Simulation summary

orthorhombic Ni$_2$La$_4$CaN$_3$ in Amm2 by r2SCAN => formation energy from the elements -1.0 eV/atom
Li3CaCu2 in P6/mmm by r2SCAN => formation energy from the elements 0.0 eV/atom
orthorhombic BeGeN$_2$ in Pna2$_1$ by r2SCAN+rVV10 => formation energy from the elements -0.8 eV/atom
hexagonal HgRbSb in P6$_3$/mmc by optB86b-vdW => formation energy from the elements -0.4 eV/atom
rhombohedral Pb$_8$InCs$_6$ in R$\bar{3}$ by r2SCAN+rVV10 => formation energy from the elements -0.3 eV/atom
rhombohedral Al$_2$SbAs in R3m by optB86b-vdW => formation energy from the elements -0.3 eV/atom
RbHgScSe3 in Cmcm by r2SCAN => formation energy from the elements -1.3 eV/atom
cubic Pt$_2$K$_2$B in Fd$\bar{3}$m by PBEsol => formation energy from the elements 0.1 eV/atom